When the reaction Ni* + PEt3(g) → Ni(PEt3)* at a top Ni atom (originally bonded to 5 Cl) on NiCl2(10-14) (1.44 nm² cell) is calculated with HSE06-D3(BJ)//r2SCAN+rVV10 (remark: not checked against measurements), the ΔE of ligand uptake is -1.80 eV.
We ran r2SCAN+rVV10 on the reaction Al* + F* + HBr(g) → AlBr* + HF(g) at the added Al atom (originally bonded to 5 F) on α-AlF3(01-12) with one added AlF3 unit (1.92 nm² cell) (remark: not checked against measurements) and found that its ΔE of ligand uptake is 0.36 eV.